Simulation summary

Compound	Case	Method	Remark	Result
O vacancy near the interface in HfO2/SiO2/Si(001)	interface 4 (bottom Si(001) face against a-SiO2), d = 2.2 Å into the SiO2, site bonded to 2 Si atoms	HISS	one site in one model; one charge is only metastable; the same calculation in HSE06 missed its lab check	(+1/0) charge transition level above the Si VBM -0.15 eV
near-interface hydrogen interstitial in SiO2/Si(001) model 2	bonded to 2 Si (charge +1) or 1 Si (charge -1), 0.4 Å into Si from interface 2	HISS	one site in one model; a metastable level in HSE06; the same calculation in HSE06 missed its lab check	(0/-1) charge transition level above the Si VBM 1.11 eV
threefold-coordinated Si atom with one dangling bond and three Si neighbours, near the interface between HfO2 and Si(001)	d = 0.7 Å into Si, interface 2: lower Si(001)/HfO2	TASK	one site in one model; one charge is only metastable; the same calculation in HSE06 failed its lab check	(+1/0) charge transition level above the Si VBM -0.63 eV; (0/-1) charge transition level above the Si VBM -0.27 eV
interstitial H near the interface of Si4O5N2 on Si(001)	8.2 Å into the Si from interface 2, bonded to 2 Si at charge +1, bonded to 1 Si at charge -1	HSE06	one site in one model; this method missed its lab check	(+1/-1) charge transition level above the Si VBM 0.83 eV; thermodynamic transition level (+1/-1), energy below the conduction band minimum of Si 0.29 eV; (+1/-1) charge transition level above the VBM of amorphous Si4O5N2 3.02 eV; (+1/-1) charge transition level below the CBM of amorphous Si4O5N2 2.98 eV
interstitial H near the Si(001)/Si3N4 interface	0.3 Å into the Si from interface 2, bonded to 1 N at charge +1, bonded to 1 N at charge -1	TASK	one site in one model; the H stays a proton, with its electrons on the stack's own atoms; the same calculation in HSE06 missed its lab check	(+1/0) charge transition level above the Si VBM 0.65 eV